formula & space group & system & method & strain component in the direction normal to (0001) [%] \\
\hline
ilmenite-type ZnSnO$_3$ & R$\bar{3}$ & (0001)-plane biaxial strain: -3% & r2SCAN meta-GGA & 2.815 \\
indium gallium aluminum phosphide InGaAl₄P₆ & No. 156 & -3% (0001) biaxial strain & r2SCAN meta-GGA & 1.584 \\
PbCdSnS3 & P3m1 & +1.5% biaxial strain in the (0001) plane & HSE06 hybrid DFT & -1.521 \\
Hf2S & P63/mmc & -0.75% biaxial strain in the (0001) plane & r2SCAN meta-GGA & 0.500 \\
ZrS$_2$ (zirconium sulfide) & R$\bar{3}$m & (0001)-plane biaxial strain: +1.5% & r2SCAN+D3(BJ) & -0.918 \\
Al$_2$O$_3$ (aluminum oxide) & R3m & (0001)-plane biaxial strain: -1.5% & r2SCAN meta-GGA & 0.705 \\
intermetallic Ir$_3$Au & R$\bar{3}$m & (0001)-plane biaxial strain: +1% & r2SCAN meta-GGA & -0.741 \\
Zr$_3$SeS$_5$ & R3 & (0001)-plane biaxial strain: -0.5% & HSE06+D3 & 0.187 \\
InAl2P2Sb & P3m1 & +2.4% biaxial strain in the (0001) plane & r2SCAN meta-GGA & -1.151 \\
S₃SeVW & No. 156 & +0.5% (0001) biaxial strain & r2SCAN+D3(BJ) & -0.197 \\